{"formula": "AgMo", "sg": "Cmmm", "case": "uniaxial strain ∥ [100]: +1.2%", "xc": "PBE", "cell volume per atom [A^3/atom]": 17}
{"formula": "In₃PSb₂", "sg": "Imm2", "xc": "PBEsol", "cell volume per atom [A^3/atom]": 31}
{"formula": "InGaCdO4", "sg": "R3m", "xc": "MACE-MPA-0 (machine-learned potential)", "cell volume per atom [A^3/atom]": 13}
{"formula": "Al₃YLa₂O₉", "sg": "P3̄m1", "case": "uniaxial strain ∥ [112̄0]: +1.6%", "xc": "r²SCAN+D3(BJ)-ATM", "cell volume per atom [A^3/atom]": 11}
{"formula": "ordered NbS₁.₅Se₀.₅", "sg": "P3m1", "xc": "GFN1-xTB (tight binding)", "cell volume per atom [A^3/atom]": 16}
{"formula": "ZrMg₄SiO₈", "sg": "C2/m", "xc": "PBE", "cell volume per atom [A^3/atom]": 11}
{"formula": "Sn₃As₂", "sg": "Pn3̄m", "xc": "PBE", "cell volume per atom [A^3/atom]": 32}
{"formula": "CuCo₃WTa", "sg": "R3m", "xc": "MACE-MPA-0 (machine-learned potential)", "cell volume per atom [A^3/atom]": 13}